Compound	Space group	Functional	Lowest q = 0 optical phonon frequency ν_opt (minus sign if imaginary) [cm⁻¹]
HfGeO4	P-4m2, #115	PBE	-47.07
Sr2TiPbO6	Fm-3m, #225	WC	-181.4